DFT results

With PBE+D3(BJ), we obtain for ordered BiSbS0.5TeSe1.5 (space group Cm, No. 8) an energy of mixing ΔE_mix (reference states: Bi2Sb2STe5 and Bi2Sb2SSe5, both in space group C2/m) of -9.785 meV atom⁻¹.